Calculated properties

orthorhombic IrLuTh (Pnma, No. 62) by DFT-r2SCAN -> volume 25.2 Å³ per atom
monoclinic OsPS (P2₁/c, No. 14) by DFT-r2SCAN -> volume 15.4 Å³ per atom
PtPS (P21/c) by HSEsol -> volume 17.1 Å³ per atom
orthorhombic B₃C₅La₂ (Amm2, No. 38) by DFT-r2SCAN -> volume 11.4 Å³ per atom